{"compound": "4H-SiC", "space_group": "P63mc", "system": "vanadium-on-silicon substitution next to an interstitial hydrogen atom, 4H polytype, +2 charge state, Si site with 4 C neighbors at 1.88–1.89 Å", "method": "DFT-r2SCAN", "remark": "such values missed their lab check; the frozen core may make Si's shifts 10 to 20% too large", "initial-state Si 2p binding-energy shift from the perfect crystal (mean over 3 atoms 3.1 Å from the defect's centre) [eV]": 0.52, "initial-state Si 2p binding-energy shift from the perfect crystal (mean over 3 atoms 3.2 Å from the defect's centre) [eV]": 1.20, "initial-state Si 2p binding-energy shift from the perfect crystal (one atom 5.1 Å from the defect's centre) [eV]": 1.24}
{"compound": "ZrSiO4", "space_group": "I41/amd", "system": "Ag on Si's site", "method": "DD-RSH-CAM", "distance from the Ag atom to its nearest neighbour, O (charge -1) [Å]": 1.85, "displacement of the Ag atom from the lattice site (charge -1) [Å]": 0.59, "distance from the Ag atom to its nearest neighbour, O (charge -2) [Å]": 1.92, "displacement of the Ag atom from the lattice site (charge -2) [Å]": 0.62, "distance from the Ag atom to its nearest neighbour, O (charge -3) [Å]": 1.99, "displacement of the Ag atom from the lattice site (charge -3) [Å]": 0.83}
{"compound": "aqueous cleavage of the Si-O bond of Si(OH)3-OB(OH)3⁻ (a cluster model of borosilicate glass) by HF with HCl", "system": "3 extra explicit H2O, [preassociated etchant] = 1 M, associative mechanism", "method": "PBE0-D3(BJ)/SMD//B3LYP-D4", "remark": "this method missed its lab check; the change with temperature is unreliable", "log10 of the Eyring rate per bond in s⁻¹ (80 °C, 1 mol/L of preassociated etchant)": 5.2}
{"compound": "hydroxylated β-Ga2O3(010), with 5.8 terminal OH and 5.8 bridging OH per nm²", "system": "band of the Ga-O stretch of OH bonded to Ga (mixed with the antisymmetric Ga-O stretch of OH bonded to two Ga; the 3rd highest in wavenumber of 3 such; 2 modes per cell), 1.4 nm² cell", "method": "rev-vdW-DF2", "remark": "not checked against measurements", "infrared intensity (per cell, field normal to the surface) [km/mol]": 5.4}
{"compound": "a bilayer of GaSe-type Ga2SeTe (Se-Ga-Ga-Te from the bottom) on SnSe2 in AbC AbbA stacking", "system": "sites lettered from the bottom, anions in capitals, strained to a common lattice", "method": "optB86b-vdW", "remark": "not checked against measurements; rough, as the gap is nearly or fully closed; sensitive to the choice of valence shells", "interlayer spacing between the facing atomic planes [Å]": 3.003}
{"compound": "TaN", "space_group": "P-6m2", "system": "(10-10) cleavage with Re replacing Ta atoms at the fracture plane, WC prototype, Re coverage 2.95 nm⁻², i.e. 1 Re per 4 primitive in-plane cells, charge-neutral supercell, cut through an interplanar gap of 1.70 Å, one face N-terminated and the other Ta-terminated", "method": "PBEsol on rescaled r2SCAN geometries", "remark": "not checked against measurements; may be of another magnetic state", "change in the rigid work of separation per Re atom (from the pure crystal's) [eV]": -2.14, "peak traction (in rigid separation, estimated at r2SCAN's peak opening) [GPa]": 52.6, "relative change in the peak traction (from the pure crystal's, estimated at r2SCAN's peak opening) [%]": -16.4}
{"compound": "SiO2 on the polar planes of GaN", "system": "Si atom (bonded to 3 O at 1.57 to 1.67 Å and 1 N at 1.80 Å; 2.1 Å from the defect's centre; 1.1 Å into the amorphous SiO2 from the interface at the N face (000-1) of GaN) at an O vacancy (charge +2; 1.3 Å into the amorphous SiO2 from the interface at the N face (000-1) of GaN) in a stack", "method": "HSE06 ΔSCF", "remark": "atoms' shifts narrowly missed their lab check; one small model of the interface; includes a wider rearrangement of the stack; the frozen core made Si's shifts 12% too large in test molecules", "core-level Si 2p binding-energy shift (relative to the mean line inside the amorphous SiO2 without the defect) [eV]": 0.07}
{"compound": "atomic O adsorbed on Al-terminated D023-ZrAl3(110)", "method": "RPBE//rev-vdW-DF2", "remark": "the same calculation in rev-vdW-DF2 missed its lab check", "formation energy (against H2O(g) and H2(g)) [eV]": -1.41}
{"compound": "Pd at the Mo/β-Si3N4 coincidence phase boundary, (110) plane of Mo against (0001) plane of β-Si3N4", "system": "areal solute density 1/1.05 nm⁻², commensurate 15:2 surface cells, θ = 19.5°, ε(Si3N4) = 3.6%, 1.5%", "method": "DFT-PBEsol", "remark": "the same calculation in r2SCAN missed its lab check; an idealized interface, with no sites tried inside the Si3N4; the fracture surfaces are metastable", "Rice-Wang change in the work of separation per solute atom (negative if embrittling) (solute on the Mo fracture surface) [eV]": 0.48}
{"compound": "HfZrO4", "space_group": "Pc", "system": "gallium-on-hafnium substitution next to an yttrium-on-zirconium substitution, polar orthorhombic phase, Hf and Zr in alternate (001) planes, charge -1, spin 1/2, about C1 symmetry, nucleus: O with 1 Ga at 2.00 Å, 1 Hf at 2.29 Å and 1 Y at 2.42 Å, with the most spin", "method": "DFT-HSE06", "remark": "this charge is never the stable one", "principal ¹⁷O hyperfine value (smallest in size) [MHz]": 70.5, "principal ¹⁷O hyperfine value (middle in size) [MHz]": 72.1, "principal ¹⁷O hyperfine value (largest in size) [MHz]": -295, "core-polarization part of the isotropic ¹⁷O hyperfine coupling [MHz]": 105}
{"compound": "Co adatom on a free-standing 1H-MoSe2 monolayer with two neighbouring V_Se2 column vacancies, top and bottom Se missing in each", "method": "r2SCAN+rVV10", "remark": "not checked against measurements; the path didn't fully converge; assumes that the spin changes freely; leaving the opening costs more", "barrier to pass through the sheet from where it lands [eV]": 1.12, "barrier to pass through the sheet from its deepest site [eV]": 1.18}
{"compound": "zircon-type HfSiO4", "system": "boron-on-silicon substitution next to a fluorine-on-oxygen substitution, charge -1, spin 1/2, about Cs symmetry, nucleus: O with 1 Si at 1.65 Å and 2 Hf at 2.08 to 2.25 Å, 2.85 Å from the atom with the most spin, mean of 2 alike", "method": "DFT-HSE06", "remark": "this charge is never the stable one", "isotropic ¹⁷O hyperfine coupling a [MHz]": -49.4, "axial ¹⁷O hyperfine coupling b (A∥ = a + 2b) [MHz]": -6.70, "quadrupole coupling eQVzz/h of ¹⁷O [MHz]": 3.04, "field-gradient asymmetry η": 0.86, "net spin on the atom (in its Voronoi cell) [electrons]": 0.053, "net s spin on the atom (in its PAW sphere) [electrons]": 0.005}
{"compound": "(110)-oriented silicon with hydrogen surface termination outside the reaction site", "system": "gain peak (mostly the Si-H stretch of SiH bonded to three Si) in the infrared difference spectrum (after less before, reacting groups only, field normal to the surface, 20 cm-1 line width) of the step GeCl4(g) → GeCl3* + Cl* (at two bonded surface atoms (bare Si and bare Si)), in-plane cell area of 1.3 nm²", "method": "r2SCAN+rVV10", "remark": "the product may have lower forms", "harmonic wavenumber [cm-1]": 2188}
{"compound": "individual cobalt atom on a bare (010)-oriented alpha-MoO3 substrate", "system": "non-reacted adsorption configuration", "method": "DFT-PBEsol", "remark": "the same calculation in r2SCAN+rVV10 missed its lab check; an atom lies within the surface", "binding energy against the free atom (positive if bound) [eV]": 5.14}
{"compound": "α-quartz SiO2", "space_group": "P3221", "system": "S on O's site next to a vacancy of O, charge +1, spin 1/2, about C1 symmetry, nucleus: O with 2 Si at 1.61 to 1.63 Å, 1.63 Å from the atom with the most spin", "method": "r2SCAN on HSE06 geometries", "remark": "this charge is never the stable one; in a test radical the isotropic part was over 25% off the all-electron value", "isotropic ¹⁷O hyperfine coupling a [MHz]": -39.2, "axial ¹⁷O hyperfine coupling b (A∥ = a + 2b) [MHz]": -12.0}
{"compound": "adsorbate-free W (110) facet", "system": "F atom (bonded to W; F-W 1.87 Å) of intact adsorbed WF6, θ = 0.88 nm⁻²", "method": "r2SCAN ΔSCF on r2SCAN+rVV10 geometries", "remark": "its lab check passed, but had no case like this; at best metastable, as a reacted form is lower; a charge-transfer final state, so the main line may lie higher", "core-level F 1s binding energy (from the Fermi level, calibrated to one measured line) [eV]": 683.81}
{"compound": "Cl in place of Cu at the metastable CSL interface of Al-terminated θ-CuAl2 (001) and N-terminated TaN (0001) in the WC structure type", "system": "substitutional on Cu (2.5 Å from the interface plane, one solute per 1.08 nm²), 3:15 commensurate cells, misorientation 15°, TaN strains 0.1% and -3.7%", "method": "DFT-r2SCAN", "remark": "not checked against measurements; an idealized interface, with no sites tried inside the TaN; the clean interface may be only metastable; a lower structure may exist", "segregation energy from its most stable form, off the lattice sites beside an empty Cu site, in bulk CuAl2 (negative if bound) [eV]": -1.47}
{"compound": "initially bare TiN(100), then modified (N replaced by 3 Cl: 2.8 per nm²)", "system": "recoil ejection of TiCl from the surface, kick along the outward normal to the group TiCl as a whole with ligands that it shared with its neighbours, which has 1 Ti-N, 3 Ti-Cl and 1 Cl-Ti bonds to the surface and whose Ti lies 0.48 Å below the highest atom, 0.71 nm² cell at 0 K", "method": "DFT-r2SCAN", "length of its Ti-N bond to the surface (before the kick) [Å]": 1.98, "mean length of its Ti-Cl bonds to the surface (before the kick) [Å]": 2.38, "length of its Cl-Ti bond to the surface (before the kick) [Å]": 2.48, "Ti-Cl bond length within the group (before the kick) [Å]": 2.37, "total Bader charge of the group (before the kick) [e]": 1.10, "Bader charge of the kicked Ti (before the kick) [e]": 1.74}
{"compound": "a P vacancy near the interface of Al2O3 on In-terminated InP(001)", "system": "1.9 Å into the InP from interface 2, the lower cation-terminated (001) face of InP against Al2O3, at a site bonded to 4 In", "method": "DFT-HSE06", "remark": "one site in one model; the defect moves or rebonds away from this site; includes a wider rearrangement of the stack; this method missed its lab check; includes rebonding", "mass-weighted displacement ΔQ between the charge states (+3/+1) [amu^½ Å]": 18.7}
{"compound": "O_i in a-In-Zn-O (In:Zn = 5:1)", "system": "at a site where it rests at charge 0 as a peroxide ion, with O bonded to In at 2.31 Å, In at 2.36 Å, In at 2.42 Å, and O bonded to Zn at 2.06 Å, In at 2.20 Å, In at 2.39 Å", "method": "DD-PBE0", "remark": "a learned potential made the glass; not checked against measurements, and a related check on crystals missed; a single hole may be bound too weakly; one site in one model; a lower form of another sort isn't counted", "transition level below conduction band (0/-1) [eV]": 0.01}
{"compound": "luzonite Ga3AlAs4", "system": "rhenium-on-gallium substitution, ordered phase of the alloy", "method": "DFT-HSE06", "remark": "spin-orbit coupling matters here, and is left out; less sure for a partly filled d or f shell", "transition level above valence band (+1/0) [eV]": 0.43, "transition level below conduction band (+1/0) [eV]": 1.24}
{"compound": "ordered inverse spinel Zn2SnO4", "space_group": "P4122", "system": "tantalum-on-zinc substitution, substitutional site 4a, coordination number 6 with O ligands, mean bond length at the site 2.13 Å", "method": "r2SCAN with HSE06 band edges + a polaron self-interaction correction", "remark": "a lower state may be missing; an unsure finite-size correction", "zero phonon line (hole capture at charge +2) [eV]": 2.60, "relaxation energy (hole capture at charge +2) [eV]": 0.75, "mean phonon energy (hole capture at charge +2) [meV]": 70, "lower bound on the Huang Rhys factor (hole capture at charge +2)": 10.6, "classical barrier to nonradiative capture (hole capture at charge +2) [eV]": 1.15, "emission width at 300 K (hole capture at charge +2) [eV]": 0.58}
{"compound": "SiH3Cl on Si-terminated tetragonal WSi2(112) in the presence of preadsorbed fluorine (12.1 × 10¹⁴ atoms/cm²)", "system": "in-plane cell area 1.24 nm²", "method": "RPBE//rev-vdW-DF2", "remark": "the same calculation in rev-vdW-DF2 missed its lab check on clean surfaces; the surface itself rearranges; an adsorbed state may be short-lived; the layer has a lower arrangement that the search missed; the search may have missed a lower arrangement of the layer; may include a further rebuilding of the surface", "adsorption energy (negative if bound) [eV]": 0.16, "change in adsorption energy from the clean surface (positive if weaker) [eV]": 0.02}
{"compound": "SiCl4* → SiCl3* + Cl* step on CsCl-type RuSi(110) with Ru/Si termination and a tmm precoverage of 2.1 nm⁻²", "system": "0.97 nm² cell, tmm: trimethylenemethane", "method": "r2SCAN+rVV10//rev-vdW-DF2", "remark": "the same calculation in rev-vdW-DF2 missed its lab check on clean surfaces' barriers; DFT didn't follow the whole path", "activation barrier from the adsorbed reactant [eV]": 0.78, "energy of the transition state relative to the gas-phase reactant [eV]": 0.28}